Simulation summary

At the PBE0-D3(BJ) level, the gas-phase reaction BiH2Br → BiH2 + Br shows a Bi-Br distance to the leaving ligand in the reactant of 2.599 Å, a total Wiberg-Mayer bond order to the leaving ligand of 0.89, a relaxed force constant of the bond that breaks of 166 N/m, a Bader charge on the leaving ligand in the reactant of -0.48 e and an electronic dissociation energy to unrelaxed fragments of 279 kJ/mol.
According to PBE0-D3(BJ), the gas-phase reaction BiMe2Br → BiMe2 + Br has a Bi-Br distance to the leaving ligand in the reactant of 2.612 Å, a total Wiberg-Mayer bond order to the leaving ligand of 0.84, a relaxed force constant of the bond that breaks of 157 N/m, a Bader charge on the leaving ligand in the reactant of -0.52 e and an electronic dissociation energy to unrelaxed fragments of 306 kJ/mol.